First-principles data

According to r2SCAN, ordered La$_{3}$In$_{0.8}$Ga$_{0.2}$ (No. 123) has a slope of ln(magnetic moment) vs. ln(volume) of 13.3 and a bulk modulus B of 36.0 GPa.

At the r2SCAN level, Mn2RuRh (P4/mmm) shows a slope of ln(magnetic moment) vs. ln(volume) of 0.72 and a bulk modulus B of 195 GPa.

At the r2SCAN level, Ni$_{9}$GaAl$_{2}$ (No. 123) shows a slope of ln(magnetic moment) vs. ln(volume) of 0.95 and a bulk modulus B of 203 GPa.

At the r2SCAN level, Y$_{4}$Co$_{3}$Cu (No. 25) shows a slope of ln(magnetic moment) vs. ln(volume) of 1.27 and a bulk modulus B of 66.8 GPa.

According to r2SCAN, Hf$_{2}$ZrMn$_{9}$ (No. 166) has a slope of ln(magnetic moment) vs. ln(volume) of 1.31 and a bulk modulus B of 81.2 GPa.

According to r2SCAN, Ta$_{2}$Cr$_{3}$Co (No. 166) has a slope of ln(magnetic moment) vs. ln(volume) of 2.95 and a bulk modulus B of 232 GPa.

At the r²SCAN+rVV10 level, PdCr2Te4 (Fd-3m) shows a slope of ln(magnetic moment) vs. ln(volume) of 0.65 and a bulk modulus B of 68.1 GPa.

According to r2SCAN, Hf5FeRh4 (P4/mmm) has a slope of ln(magnetic moment) vs. ln(volume) of 2.49 and a bulk modulus B of 173 GPa.